Computed values

optB88-vdW//rev-vdW-DF2 run on NH on Cu(111), slab area 0.9 × 10⁻¹⁴ cm² per cell (remark: at best metastable in rev-vdW-DF2) finished: ΔEf per adsorbate at 15.5 nm^-2 vs. NH3(g) and H2(g), mean = 2.23 eV
ωB97M-V//r2SCAN+rVV10 run on HfF4 adsorbed on amorphous SiO2 with 4.1 F per nm², coverage 0.69 per nm², intact (remark: not checked against measurements; one small patch, and a learned potential made the glass; the surface is metastable, as it has a lower form) finished: E_ads (negative for stable adsorption) = -0.77 eV
transition-state theory on r2SCAN+rVV10 run on AlN(0001) with three NH2 and one NH3 per four surface Al atoms, reaction N-H* + HfCp(OMe)3 → N-Hf(OMe)3* + CpH (HfCp(OMe)3 = (cyclopentadienyl)trimethoxohafnium), 1.00 nm² slab cell, gas phase at 10 Pa (remark: this method missed its lab check on sticking probabilities; a lower path may exist; the polar slab has an unscreened field; with estimated vibrations) finished: log10(net TOF / s⁻¹) at 150 °C, without competing reactions = -16.9, log10(net TOF / s⁻¹) at 250 °C, without competing reactions = -14.7, log10(net TOF / s⁻¹) at 350 °C, without competing reactions = -13.2, log10(net TOF / s⁻¹) at 450 °C, without competing reactions = -12.1
LC-ωPBE-D3(BJ)/SMD//B3LYP-D4 run on aqueous Si–N cleavage of the Si(OH)3-NHSi(OH)3 cluster model of SiN_x with water as the reactant and H3PO4 as the promoter, 3 additional explicit H₂O, etchant at 1 mol L⁻¹, associative reaction path (remark: this method missed its lab check; ωB97M-V's Si-N barriers are far below those from measured etch rates) finished: largest free energy barrier at 25 °C measured from the reactants or any preceding minimum = 46.8 kJ/mol, base-10 logarithm of the per-bond Eyring rate in s⁻¹ at 25 °C and an etchant concentration of 1 mol L⁻¹ = 4.6
DFT (r2SCAN) run on amorphous multicomponent oxide with In, Ga and Zn cations in a mole ratio of 2:3:1, Ga atom (bonded to 4 O; to 5 O without the defect; 1.90 Å from the defect) at an O vacancy (charge +2; the missing O was bonded to 1 In, 2 Ga and 1 Zn; nearest metals Ga at 1.9 Å, Ga at 2.2 Å, Zn at 2.3 Å, In at 2.7 Å and Ga at 3.0 Å) (remark: not checked against measurements; a learned potential made the glass; without the cell's charged background, about 0.2 eV higher per unit of positive charge; with the core hole its sign may differ) finished: Ga 1s binding energy shift in the initial-state approximation, relative to the Ga mean in the pristine film = 0.24 eV, initial-state Ga 1s core-level binding energy shift relative to the same atom in the defect-free structure = 0.43 eV
hybrid DFT (HSE06) run on GaPtZr (P-62m), r2SCAN-relaxed structure finished: Sharvin conductance per unit area through the (0001) plane = 0.528 ×10¹⁵ S/m², Sharvin conductance per unit area through the (10-10) plane = 0.0576 ×10¹⁵ S/m², Sharvin conductance per unit area through the (11-20) plane = 0.0573 ×10¹⁵ S/m², Sharvin conductance per unit area through the (10-11) plane = 0.456 ×10¹⁵ S/m²
LAK on r2SCAN geometries run on non-crystalline Ga-Zn oxide of metal composition Ga:Zn = 1:5, Zn atom (neighbours O at 1.92, 1.96, 1.99 and 2.10 Å; nearest metal Zn at 2.79 Å; 4.49 Å from the defect) at an O vacancy (charge +1; the missing O was bonded to 1 Ga and 3 Zn; nearest metals Ga at 1.5 Å, Zn at 1.9 Å, Zn at 2.2 Å, Zn at 2.3 Å and Zn at 3.4 Å) (remark: not checked against measurements; a learned potential made the glass; the isotropic part lacks core polarization; this form is never the stable one in HSE06) finished: isotropic HFCC of ⁶⁷Zn = 8.1 MHz, ⁶⁷Zn hyperfine principal value (smallest in magnitude) = 6.9 MHz, principal value of A(⁶⁷Zn) with the second-largest magnitude = 7.3 MHz, largest-magnitude ⁶⁷Zn A-tensor principal component = 10.2 MHz
PBE0-D3(BJ)//ωB97X-D3(BJ) run on the gas-phase dissociative ionization e⁻ + HfEt(NMe2)3 → Hf(NMe2)3⁺ + C2H5 + 2 e⁻ (remark: not checked against measurements) finished: thermochemical threshold at 0 K = 8.33 eV
r2SCAN on r2SCAN+rVV10 geometries run on bare α-Al2O3 (0001) substrate, intact adsorbed octafluorocyclobutane, 0.73 nm⁻² coverage finished: vacuum level (VL) shift due to the adsorbate, referenced to the adsorbate-free surface = -0.41 eV
rev-vdW-DF2//r2SCAN+rVV10 run on (01-12) InF3, reaction In(C2H5)3* → In vacancy + In(C2H5)3(g) at a top In atom (originally bonded to 6 F), periodic surface cell, 1.17 nm² in area (remark: not checked against measurements; a ligand is more a radical than an anion; a state may be metastable; electrons also move or pair; its electronic state is in doubt) finished: energy cost of releasing the etch product from the surface into the gas phase = 1.03 eV
LAK + Boltzmann transport with a constant mean free path run on IrMg3 (P6_3/mmc), r2SCAN-relaxed structure (remark: not checked against measurements) finished: transverse ordinary magnetoresistance Δρ/ρ0 (three-axis mean, B × mean free path = 100 T·nm) = 1.2 %, transverse ordinary magnetoresistance Δρ/ρ0 (three-axis mean, B × mean free path = 1000 T·nm) = 29 %, longitudinal Lorentz-force magnetoresistance Δρ/ρ0 (three-axis mean, B × mean free path = 100 T nm) = 0.79 %, longitudinal Lorentz-force magnetoresistance Δρ/ρ0 (three-axis mean, B × mean free path = 1000 T nm) = 14 %
hybrid DFT (HSE06) run on α-gallium nitride, Pt on the Ga site (Pt_Ga), lowest-energy configuration for each charge state (remark: not checked against measurements) finished: change in defect formation energy at -1.5% volumetric strain under hydrostatic deformation, charge state -1, Fermi level at the VBM = 122 meV, change in defect formation energy at +1.5% volumetric strain under hydrostatic deformation, charge state -1, Fermi level at the VBM = -120 meV, ΔE_form (-2% biaxial strain, (001) plane, q = -1, EF at VBM) = -7 meV, ΔE_form (+2% biaxial strain, (001) plane, q = -1, EF at VBM) = -195 meV, strain-induced shift in formation energy for the lowest-energy defect orientation, uniaxial stress along [100], -1% strain, q = -1, EF = E_VBM = -36 meV, strain-induced shift in formation energy for the lowest-energy defect orientation, uniaxial stress along [100], +1% strain, q = -1, EF = E_VBM = -45 meV
DFT (r2SCAN) run on non-crystalline In-Ga oxide of metal composition In:Ga = 1:1, O atom (bonded to 2 In and 1 Ga; 2.90 Å from the defect) at an O vacancy holding one H (charge -1; as H on metal; the missing O was bonded to 2 In and 1 Ga; nearest metals In at 1.8 Å, In at 2.1 Å, Ga at 2.1 Å, In at 3.7 Å and Ga at 3.7 Å) (remark: not checked against measurements; a learned potential made the glass; metals trap two of the electrons, and in HSE06 such forms are almost never as stable as charge +1; without the cell's charged background, about 0.2 eV higher per unit of positive charge; with the core hole its sign may differ) finished: O 1s binding energy shift in the initial-state approximation, relative to the O mean in the pristine film = -0.23 eV, initial-state O 1s core-level binding energy shift relative to the same atom in the defect-free structure = -0.07 eV
r2SCAN+rVV10 on rescaled rev-vdW-DF2 geometries run on substitutional Mo at a site 3.0 Å below the Ru(10-10) surface (remark: the same calculation in rev-vdW-DF2 missed its lab check on pure metals) finished: E_f(Mo_Ru) with respect to solid Mo and Ru = -0.46 eV, segregation energy E_seg with respect to the same type of site at a depth of 4.6 Å (negative if this site is favoured) = -0.21 eV
RPBE on PBEsol geometries run on W (Im-3m), interstitial B at the ⟨100⟩ edge dislocation, Burgers vector ⟨100⟩, line along ⟨011⟩, glide plane (011), one defect per 8.9 Å of line (remark: the same calculation in r2SCAN missed its lab check) finished: binding energy to the dislocation (positive = attractive) = 3.61 eV
r2SCAN+rVV10//rev-vdW-DF2 run on Ru(chd)(CO)3 adsorbed on Al-terminated RuAl(100), chd: 1,3-cyclohexadiene (remark: the same calculation in rev-vdW-DF2 missed its lab check; an adsorbed state has a lower form, perhaps behind a barrier) finished: adsorption energy (negative values indicate binding) = -1.18 eV, formation energy w.r.t. Ru(s) + CH4(g) + H2O(g) + H2(g) = 12.41 eV
r2SCAN+rVV10 run on (2×1) phase of H-covered Si(001), reaction GeH4(g) + H* → GeH3* + H2(g) (exchange with a surface group; the molecule's Ge atom gives one of its own H atoms to the leaving group, and takes the surface's) at a surface Si atom, slab model with a 2.36 nm² lateral cell (remark: not checked against measurements) finished: adsorption energy before reaction (negative if bound) = -0.19 eV, reaction energy with both reactants and products at infinite separation = -0.30 eV, energy of reaction from isolated reactants to adsorbed products, before any product desorbs = -0.32 eV, E_des of the gaseous product = 0.02 eV
DFT (r2SCAN) run on amorphous multicomponent oxide with In, Ga and Zn cations in a mole ratio of 2:1:1, O atom (neighbours Zn at 1.86 Å (which has 3 O), In at 2.19 Å (5 O), In at 2.28 Å (5 O), In at 2.47 Å (6 O); 3.86 Å from the defect) at an O vacancy (charge 0; the missing O was bonded to 3 In and 1 Ga; nearest metals In at 1.5 Å, In at 1.9 Å, Ga at 2.4 Å, In at 2.8 Å and Zn at 3.2 Å) (remark: not checked against measurements; a learned potential made the glass; includes a lasting rearrangement of the glass; with the core hole its sign may differ) finished: O 1s binding energy shift in the initial-state approximation, relative to the O mean in the pristine film = 0.59 eV, initial-state O 1s core-level binding energy shift relative to the same atom in the defect-free structure = 0.78 eV
r2SCAN+rVV10 run on polar orthorhombic (Pca21) ZrO2 with Ce on 12.5% of the cation sites, with the dopants clustered on neighbouring sites, stress-free, Zr28Ce4O64 cell, uniform polarization reversal with the polar and spacer layers swapping roles finished: VTS per cation = 34.83 Å3, theoretical bandgap energy (at the transition state) = 2.50 eV
DFT (r2SCAN) run on InGaZnO4 in a low-density amorphous state at 4.75 g/cm³, O atom (bonded to 2 In and 1 Zn; 2.89 Å from the defect) at interstitial H (charge -1; as H on metal; nearest metals Ga at 1.7 Å, Zn at 1.7 Å, Zn at 3.4 Å, In at 3.6 Å and Zn at 3.6 Å) (remark: not checked against measurements; a learned potential made the glass; usually not the lowest form at this charge; without the cell's charged background, about 0.2 eV higher per unit of positive charge; with the core hole its sign may differ) finished: O 1s binding energy shift in the initial-state approximation, relative to the O mean in the pristine film = -0.79 eV, initial-state O 1s core-level binding energy shift relative to the same atom in the defect-free structure = -0.45 eV
HSE06 + Boltzmann transport with a constant relaxation time run on rock-salt LaSe (Fm-3m), r2SCAN structure (remark: the same calculation in r2SCAN missed its lab check on Hall coefficients for a constant mean free path; without dispersion, so weakly bound layers or chains may lie too far apart) finished: low-field ordinary Hall constant at 295 K (positive if hole-like) = -3.12 ×10⁻¹⁰ m³/C
PBE0-D3(BJ)//ωB97X-D3(BJ) run on gaseous RhOF, name: fluorooxorhodium finished: change in electronic energy from triplet to quintet = 0.31 eV
HSE06 ΔSCF on r2SCAN geometries run on amorphous In2O3, O atom (of those within 4 Å) whose 1s level changes most at an O vacancy (charge +2) (remark: not checked against measurements; a learned potential made the glass; without the cell's charged background, about 0.2 eV higher per unit of positive charge; some sites aren't minima in HSE06; some sites include a lasting rearrangement of the glass) finished: mean shift in O 1s core-electron binding energy (ΔCEBE) across 16 sites, measured from the oxygen average in the defect-free film = 0.34 eV, O 1s core-level shift (CLS) from the mean O 1s BE of the defect-free film, minimum across 16 sites = -0.57 eV, Eb(O 1s, highest of 16 sites) − Eb(O 1s, defect-free film mean) = 1.10 eV, average O 1s chemical shift for oxygen bonded to 3 In (9 sites, relative to the mean oxygen binding energy in the defect-free film) = 0.10 eV, average O 1s chemical shift for oxygen bonded to 4 In (7 sites, relative to the mean oxygen binding energy in the defect-free film) = 0.64 eV
r2SCAN+rVV10 with PBEsol's Born charges and ε∞ run on rutile TiO2, (100) film clamped to the lattice of RhO2, space group Pnn2, the ideal rutile cell's axes, single domain at 0 K and fixed strain (remark: this method missed its lab check; the cell is polar, so this may be a frozen ferroelectric's response; undoped rutile TiO2 comes out much too soft) finished: effective dielectric constant perpendicular to the film plane over a ±1 MV/cm field range = 156, P(1 MV/cm) − P(0) along the film normal = 13.76 μC cm⁻², electrostatic energy density stored at 1 MV/cm along the film normal = 7.01 J/cm³
scalar-relativistic ωB97M-V run on pair of neutral B and As atoms in vacuum, lowest state identified, atoms colliding head-on, vs. initial relative kinetic energy (remark: not checked against measurements) finished: minimum interatomic separation R_min in a collision at 1000 eV = 0.3458 Å, minimum interatomic separation R_min in a collision at 3000 eV = 0.2082 Å
RPBE//r2SCAN+rVV10 run on ZrF4 in its bulk form (C2/c), etch reaction ZrF4(s) + 4 HI(g) → ZrI4(g) + 4 HF(g) (remark: only r2SCAN+rVV10 has a lab check's verdict) finished: energy of the overall reaction per atom removed = 1.78 eV
PBE0-D3(BJ) run on gas-phase reaction Ga(NEt2)3 → Ga(NHEt)(NEt2)2 + C2H4 (remark: not checked against measurements) finished: enthalpy change of the reaction at 298 K = 88.2 kJ/mol, entropy change of the reaction at 298 K and 1 bar = 171 J/(mol K)
ωB97M-V//ωB97X-D3(BJ) run on the gas-phase ion-pair formation e⁻ + HfO2 → HfO⁺ + O⁻ + e⁻ (remark: not checked against measurements) finished: thermochemical threshold at 0 K = 11.79 eV
hybrid DFT (HSE06) run on 2H-MoS2 (P63/mmc), F on S's site next to interstitial H, 2H polytype, at the measured lattice, charge 0, Cs symmetry, local vibrational mode: the 3rd highest of 3, a bend or wag of H across its bonds to Mo and F finished: harmonic vibrational frequency = 693 cm^-1
r2SCAN-D4//PBE0-D3(BJ) run on gas-phase reaction GeMe3(NEtMe) → GeMe2(NEtMe) + Me finished: bond dissociation enthalpy at 298 K = 290.3 kJ/mol
a collision-limit estimate on ωB97M-V//PBE0-D3(BJ) with Lindemann falloff run on gas-phase reaction Si(CH3)3(OC(CH3)(CHC(CH3)(O))) → Si(CH3)3(OC(CH3)(CHCO)) + CH3 (remark: not checked against measurements) finished: log10 of an upper bound on the rate constant in s⁻¹ at 300 °C, in 100 Pa of N2 = -13.2
ωB97M-V without VV10//ωB97X-D3(BJ) run on gaseous TeOBr, name: bromooxotellurium (remark: not checked against measurements) finished: mean static electronic polarizability ⟨α⟩ = 9.61 Å3